DFT results

Within HISS, Br3InSn (11-20) in R3c, No. 161 (film 11.9 angstroms in thickness) (remark: doubtful: the cells may differ in a second way, such as a distortion that only some of them made, so their differences needn't come from the stated change) is found to have an EA of 3.3 eV. Within r2SCAN+SOC, neutral Mg_i in BaMg11Zn in C2/m, No. 12 (52 atoms per supercell, pure elements as reference) (remark: doubtful: it includes the strain energy of another functional's geometry) is found to have a defect formation energy of 1.2 eV. Within r2SCAN+rVV10, the (100) surface of TaB2 in I41/amd (6.4 Å film) is found to have an E_surf of 2.8 J m⁻². ordered In0.5Al0.5S in C2/m, No. 12 was studied in PBEsol, where its mean atomic volume equals 25 Å³ per atom. Within r2SCAN+SOC, AlPt6Y2 (0 0 1) in C2/m, No. 12 (film 18.0 angstroms in thickness) is found to have a calculated bandgap energy of 0.0 eV. ZrCu2Ga in Fm-3m was studied in SevenNet-0 (machine-learned potential) (remark: without LO-TO splitting), where its ω_max(Γ) equals 175 cm-1. Neutral V_P (next to 2 Al and 2 Ga) in Al4Ga3P7 in R3, No. 146 (28-atom host supercell) was studied in r²SCAN, where its total spin magnetic moment of the cell equals 1 μB and its largest local magnetic moment (spin contribution) equals 0.138 μB. V4NiGa in Cmmm was studied in HISS, where its calculated bandgap energy equals 0.0 eV. Within HSE06, CdSn3Te4 (1 1 0) in P4/mmm, No. 123 (film 6.2 angstroms in thickness) is found to have an E_vac − E_VBM of 4.4 eV. MnFe3Co in Cm was studied in PBEsol, where its E_form equals 0.1 eV/atom. Within LDA, AuCuZr (1 0 0) in I4mm, No. 107 (film 8.5 angstroms in thickness) is found to have a calculated bandgap energy of 0.0 eV. Within r²SCAN, CN2Zn (1 1 0) in I-42d, No. 122 (film 9.3 angstroms in thickness) is found to have an E_surf of 0.4 J m⁻². Fe3Sc in R-3m, No. 166 was studied in PBEsol, where its density of states N(E) averaged over approximately E_F ± 0.4 eV equals 0.956 states/eV per atom, its spin polarisation near the Fermi level equals -2.57 %, its VRH shear modulus G equals 79.79 GPa, its aggregate Young's modulus Y (VRH) equals 206.3 GPa, its second-order elastic constant C11 equals 266.8 GPa and its second-order elastic constant C12 equals 96.44 GPa. Within HSEsol, ordered Cd0.4Hg0.2Zn0.4S (0 1 0) in Cm, No. 8 (film 4.0 angstroms in thickness) is found to have a calculated bandgap energy of 3.0 eV. Within HSE06, Ag6Au5Cu (0 0 1) in Immm, No. 71 (film 12.0 angstroms in thickness) is found to have a density of states N(E) averaged over approximately E_F ± 0.2 eV of 0.250 states/eV per atom. Neutral Si_Hf in GeHfO8Si2 in Immm, No. 71 (48-atom host supercell) was studied in GW (G₀W₀@r2SCAN), where its calculated largest spacing between adjacent energy levels near the Fermi level equals 4.978 eV and its calculated electronic gap between occupied and empty levels equals 4.978 eV.